DFT results

Task: estimate the optB88-vdW result for Ti3Rh2CoAl3 (P-62m).
Answer: average DOS within approximately ±0.2 eV of the Fermi level 0.618 states/eV per atom, spin polarisation in the vicinity of the Fermi level 13.53 % and maximum local spin moment 0.429 μB

Q: What does HSE12s give for BaAgI5Br (P1) (remark: doubtful: the average over energy may be far from the value at the Fermi level itself, and can even change the other way)?
A: The average DOS within approximately ±0.2 eV of the Fermi level is 0.451 states/eV per atom.

Task: estimate the HISS result for CoPd2Ni (P4/mmm) (remark: doubtful: it relaxed to a cell whose proportions differ from the given one's by over 8%).
Answer: average DOS within approximately ±0.2 eV of the Fermi level 0.353 states/eV per atom, spin polarisation in the vicinity of the Fermi level -55.21 % and maximum local spin moment 2.135 μB

Q: What does r2SCAN give for ordered Ge0.25Sn0.625Si0.125 (Cmm2) (-3% biaxial strain in the (001) plane)?
A: The average DOS within approximately ±0.2 eV of the Fermi level is 0.069 states/eV per atom, the ΔE vs. the undeformed cell is 16.46 meV/atom and the average of the two in-plane principal stresses (tension taken as positive) is -2.957 GPa.